DFT results

When an O vacancy with added N near the interface of monoclinic HfO2(001) on amorphous SiO2 (0.5 Å inside the m-HfO2 layer, measured from interface 2) is calculated with HSE06 (remark: one site in one model; this method missed its lab check), the E(0/-1) − E_v, m-HfO2 is 2.14 eV.